First-principles data

Task: estimate the hybrid DFT (HSE06) result for the (100) surface of Mg3SnSe4 (I-42m) (15.4 Å film).
Answer: calculated band gap 0.31 eV

Q: What does vdW-DF3-opt1 give for a (110) film of MgAuIn (about 9 Å thick, with Ag for the outermost Au)?
A: The calculated band gap is 0.00 eV.

Task: estimate the hybrid DFT (HSE06) result for the (110) surface of cotunnite (PbCl2) (Pnma) (7.2 Å film).
Answer: calculated band gap 4.33 eV
Experimentally, bulk PbCl2 (orthorhombic, Pnma) has a band gap of 4.88 eV (298 K).

Task: estimate the PBEsol+DMFT result for a Co2Pt(100) slab (Pnma) (5.1 Å slab).
Answer: calculated band gap 0.00 eV

Q: What does DFT-PBEsol give for the (10-10) surface of GdCuCd (P-62m) (12.8 Å film)?
A: The calculated band gap is 0.00 eV.

Task: estimate the DFT (LDA) result for Ge3Hf2Ni4SiTi2 (Cm).
Answer: calculated band gap 0.68 eV

Task: estimate the hybrid DFT (HSE06) result for an AlCuGa(100) slab (P4/nmm) (4.1 Å slab).
Answer: calculated band gap 0.00 eV

Task: estimate the PBEsol+DMFT result for a C3Nb2Ti2(001) slab (C2/m) (5.3 Å slab).
Answer: calculated band gap 0.00 eV

Q: What does sX-LDA give for a two-dimensional (2D) nanosheet of Al2Br3P3Si2 (P31m) (thickness of 4 layers)?
A: The calculated band gap is 2.36 eV.

Task: estimate the DFT (r2SCAN) result for a CGaV2(10-10) slab (P6_3/mmc) (12.6 Å slab).
Answer: calculated band gap 0.00 eV

Q: What does DFT (r2SCAN) give for I2PSbSr4 (P2/m)?
A: The calculated band gap is 1.40 eV.

Q: What does DFT-PBEsol give for the (11-20) surface of CdSnAsSb (R3m) (6.7 Å film)?
A: The calculated band gap is 0.00 eV.

Task: estimate the hybrid DFT (HSE06) result for the (101) surface of Hf3Si2 (P4/mbm) (6.4 Å film).
Answer: calculated band gap 0.00 eV

Q: What does DFT (r2SCAN) give for a HgPbSr(11-20) slab (P6_3mc) (10.0 Å slab)?
A: The calculated band gap is 0.15 eV.

Task: estimate the v2-sregTM result for an Al3Pt(110) slab (Pnma) (7.6 Å slab).
Answer: calculated band gap 0.00 eV

Task: estimate the DFT-PBEsol result for a NiTi2(110) slab (Cmcm) (8.5 Å slab).
Answer: calculated band gap 0.00 eV

Task: estimate the hybrid DFT (HSE06) result for Pd3Au3Ag3In4Sn2 (R3).
Answer: calculated band gap 0.00 eV

Task: estimate the N12 result for HfSe8Ti3 (P-3m1).
Answer: calculated band gap 0.00 eV

Task: estimate the WC result for AlAsIn2Sb2 (P1).
Answer: calculated band gap 0.00 eV

Q: What does r2SCAN+D3(BJ)-ATM give for the (001) surface of Ca3Ga4Si2 (C2/m) (16.5 Å film)?
A: The calculated band gap is 0.00 eV.

Q: What does OFR2 give for an AgMg3Y3Zn2(10-10) slab (P-62m) (19.4 Å slab)?
A: The calculated band gap is 0.00 eV.

Q: What does hybrid DFT (HSE06) give for wolframite-type FeMoO4 (P2/c) (remark: doubtful)?
A: The calculated band gap is 0.24 eV.

Q: What does hybrid DFT (HSE06) give for a CoTi(010) slab (Pnma) (12.2 Å slab)?
A: The calculated band gap is 0.00 eV.
In experiments on bulk CoTi (Pm-3m), the band gap is 0 eV (a metal, no gap).

Q: What does HISS+SOC give for the (110) surface of RuOsTe4 (P2/m) (6.4 Å film)?
A: The calculated band gap is 0.00 eV.

Task: estimate the DFT (LDA) result for an Au2MgY(10-10) slab (P6_3/mmc) (12.0 Å slab).
Answer: calculated band gap 0.00 eV

Q: What does hybrid DFT (HSE06) give for As3B2In3P2 (Imm2)?
A: The calculated band gap is 0.28 eV.

Task: estimate the HISS result for a GaInSb2(110) slab (Pmc2_1) (11.6 Å slab).
Answer: calculated band gap 1.27 eV
Measurements on bulk Ga0.5In0.5Sb (alloy, F-43m) find a band gap of 0.43 eV.

Task: estimate the DFT-PBEsol result for CuRu5W2 (Amm2).
Answer: calculated band gap 0.00 eV

Q: What does hybrid DFT (HSE06) give for an As2CuYb(100) slab (P4/nmm) (3.9 Å slab)?
A: The calculated band gap is 0.00 eV.

Task: estimate the hybrid DFT (HSE06) result for AuBr4Tl (C2/m).
Answer: calculated band gap 1.50 eV

Q: What does rev-vdW-DF2 give for Al3InSe4 (Cm)?
A: The calculated band gap is 1.12 eV.

Task: estimate the AM05 result for CMo8P3 (P422).
Answer: calculated band gap 0.00 eV